[r2SCAN ΔSCF on r2SCAN+rVV10 geometries] HfO2(-111) (monoclinic, fluorinated, F coverage 18.3 nm⁻²), surface Hf atom (bonded to 3 O, 4 F and H; 2.2 Å below the adsorbate-free surface's top heavy atom) beside intact adsorbed trisilylamine, areal coverage of 0.76 per square nanometer (remark: its lab check passed, but had no case like this; the surface is metastable, as it has a lower form; a bond of the surface opens; less sure for a transition metal in a compound): initial-state part of BE(Hf 4f7/2) − BE(substrate Hf 4f7/2) = 0.67 eV